Q: What does r2SCAN+rVV10 give for a chemically disordered alloy of Cr0.25W0.75Te2 in P63/mmc?
A: The volume is 25.9 Å³/atom.